We ran PBEsol on Na2Ga2SeTe3 (Fmm2) and found that its electron effective mass m* is 0.23 mₑ.
When Y4Au3Zn (P4/mmm, no. 123) (biaxial ε_∥ = -3%, (001) plane) is calculated with LDA (VWN), the D(E) averaged from about 0.2 eV below to about 0.2 eV above E_F is 0.698 states/eV per atom.
When MgZn3Hg2S2Se4 (Cm) is calculated with TM, the electron effective mass m* is 0.10 mₑ.
When L12-ordered Fe3Pt (biaxial ε_∥ = -0.5%, (111) plane) is calculated with EAM (force field), the strain energy E_s is 0.562 meV/atom and the average in-plane stress (tensile positive) is -1.528 GPa.
When Ga2AlB2P5 (R3m) is calculated with PET-OMAD-S (machine-learned potential) (remark: without LO-TO splitting), the highest Γ-point phonon frequency is 738 cm^-1.
We ran PBEsol on ScS2 (P21/c) and found that its mass density is 3.597 g cm⁻³, its nearest-neighbor distance averaged over all atoms is 2.469 Å, its lattice parameter along the a axis is 7.431 Å, its unit-cell parameter b is 3.648 Å, its lattice parameter c is 7.430 Å and its conventional-cell β is 90.14 deg.
When MgCu2Ga (I-4m2, no. 119) is calculated with r²SCAN, the average volume per atom is 14.0 A^3/atom.
When PbZn3SSe3 (Pmm2, no. 25) (uniaxial strain ∥ [010]: +0.5%) is calculated with HSE06, the electron effective mass m* is 0.29 mₑ.
When MnGaAl2 (I4/mmm) is calculated with MACE-MPA-0 (machine-learned potential) (remark: without LO-TO splitting), the highest Γ-point phonon frequency is 328 cm^-1.
When PdTe (Fm-3m, no. 225) (biaxial ε_∥ = +1.5%, (001) plane) is calculated with PET-OMat-S (machine-learned potential), the lowest optical phonon frequency at Γ (imaginary shown as negative) is 108.1 cm^-1.
We ran LDA on C8H8O2Te2 (P-1) (at 3 GPa) and found that its calculated band gap is 0.00 eV.
We ran HSE06+D3 on C4Br4S3 (P-1, no. 2) and found that its calculated band gap is 2.70 eV.